According to r²SCAN, B-Ta2O5 (C2/c) (-4.5% uniaxial strain along [100]) has an energy relative to the unstrained cell of 22.06 meV/atom and a uniaxial stress, positive in tension of -12.74 GPa.
According to GFN1-xTB (tight binding), Al₆AsP₅ (Cm) (+1% uniaxial deformation along [001]) has an energy relative to the unstrained cell of 0.646 meV/atom and a uniaxial stress, positive in tension of 0.968 GPa.